* Ir4Pd2ZnCuB4 (space group P1): rSCAN (remark: doubtful: it includes the strain energy of another functional's geometry) energy of mixing from Ir2PdCuB2 and Ir2PdZnB2 in the Cc structure -2.871 meV/atom